| Formula | Case | Theory | Average bond length of Zn in the domain interior [Å] | Mean bond length d_av of Zn in the domain-wall layer [Å] | Mean bond length about Zn atoms at the energy maximum along the wall-migration path [Å] |
|---|---|---|---|---|---|
| (21-30)-oriented 180° domain wall in ZnS with the wurtzite structure | an IDB* with a kink every 2½ cells, whose step moves those kinks, at -4% biaxial strain across the polar axis | r2SCAN+rVV10 | 2.287 | 2.279 | 2.274 |